r2SCAN+rVV10 gives C14H11KO4 (space group C2/c, #15) an exfoliation energy of 12.8 meV/Å^2, an E_exfoliation of 9 meV per atom, an ionization potential (IP) of the isolated layer of 5.46 eV and a depth of the monolayer conduction band minimum below the vacuum level of 1.69 eV. r2SCAN+rVV10 gives the Ba-Au compound Ba2Au (space group P-3m1, #164) an exfoliation energy of 28.5 meV/Å^2, an E_exfoliation of 183 meV per atom, a single-layer electronic density of states at the Fermi energy of 0.52 per eV per atom, a single-layer work function Φ of 2.65 eV and a monolayer thickness between outermost atomic centers of 3.41 Å. r2SCAN+rVV10 predicts that Br2CdFTl (space group P2_1/m, #11) has an exfoliation energy of 12.6 meV/Å^2, an E_exfoliation of 50 meV per atom, an exfoliation energy without layer relaxation of 15.7 meV/Å^2 and an ionization potential (IP) of the isolated layer of 6.90 eV. r2SCAN+rVV10 gives BSe (boron monoselenide) (space group R-3m, #166) an exfoliation energy of 17.7 meV/Å^2, an E_exfoliation of 41 meV per atom, an ionization potential (IP) of the isolated layer of 5.91 eV and a depth of the monolayer conduction band minimum below the vacuum level of 2.66 eV. r2SCAN+rVV10 predicts that FS2SbSr (space group P-1, #2) has an exfoliation energy of 22.6 meV/Å^2, an E_exfoliation of 38 meV per atom, an ionization potential (IP) of the isolated layer of 5.81 eV and a depth of the monolayer conduction band minimum below the vacuum level of 3.92 eV. r2SCAN+rVV10 gives MnFeTe4 (space group C2/m) an exfoliation energy of 24.4 meV/Å^2, an E_exfoliation of 106 meV per atom, a single-layer electronic density of states at the Fermi energy of 0.42 per eV per atom, a single-layer work function Φ of 4.88 eV and a net magnetisation M of the isolated layer of 3.35 μB per formula unit. r2SCAN+rVV10 predicts that ClI2La (space group Cmcm, #63) has an exfoliation energy of 11.0 meV/Å^2, an E_exfoliation of 58 meV per atom, an exfoliation energy E_exf referenced to a more stable stacking sequence of 12.3 meV/Å^2 and an ionization potential (IP) of the isolated layer of 6.71 eV. r2SCAN+rVV10 predicts that Hf3NbSe8 (hafnium niobium selenide) (space group R-3m, #166) has an exfoliation energy of 18.1 meV/Å^2, an E_exfoliation of 71 meV per atom, an exfoliation energy E_exf referenced to a more stable stacking sequence of 20.2 meV/Å^2 and a single-layer electronic density of states at the Fermi energy of 0.17 per eV per atom. r2SCAN+rVV10 predicts that FeVTe4 (iron vanadium telluride) (space group Pmn2_1, #31) has an exfoliation energy of 23.3 meV/Å^2, an E_exfoliation of 89 meV per atom, a single-layer electronic density of states at the Fermi energy of 0.29 per eV per atom, a single-layer work function Φ of 4.79 eV and a net magnetisation M of the isolated layer of 0.62 μB per formula unit. r2SCAN+rVV10 gives NiCoSe2 (nickel cobalt selenide) (space group P-4m2, #115) an exfoliation energy of 28.5 meV/Å^2, an E_exfoliation of 97 meV per atom, a single-layer electronic density of states at the Fermi energy of 0.37 per eV per atom, a single-layer work function Φ of 4.71 eV and a net magnetisation M of the isolated layer of 0.10 μB per formula unit. r2SCAN+rVV10 predicts that TaIrSe4 (tantalum iridium selenide) (space group Cm, #8) has an exfoliation energy of 21.9 meV/Å^2, an E_exfoliation of 77 meV per atom and a vacuum level difference between the two sides of the monolayer of 0.06 eV. r2SCAN+rVV10 gives NiV2S6 (nickel vanadium sulfide) (space group C2/m, #12) an exfoliation energy of 24.2 meV/Å^2, an E_exfoliation of 71 meV per atom, a single-layer electronic density of states at the Fermi energy of 0.22 per eV per atom, a valence–conduction band overlap in the monolayer of 0.62 eV and a single-layer work function Φ of 5.82 eV.